Simulation summary

| Crystal | Symmetry | System | Theory | Remark | Formation energy [eV/atom] |
|---|---|---|---|---|---|
| Al5In3Ga4Te2Se10 | - | sheet | PBE+D4 | doubtful: it includes the strain energy of another functional's geometry | -0.4 |
| SnCdO3 | C2/m | - | MACE-MPA-0+D3(BJ) (machine-learned potential) | - | -1.6 |
| Hf3Si3N8 | Imm2 | - | DFT (PBE) | - | -1.0 |
| ZnK4AsP | R3m | - | DFT (PBEsol) | - | -0.4 |